Simulation summary

[r2SCAN meta-GGA] calcium metaborate(I), (001) surface: surface energy per unit area = 0.44 J/m²
[r2SCAN+U] BaLaMnF7 [P212121] (remark: the magnetic order is undecided): max. atomic moment = 4.25 μB, μ_0M = 0.40 T, energy by which FM order is favored over the best competing order = 0.0 meV per magnetic atom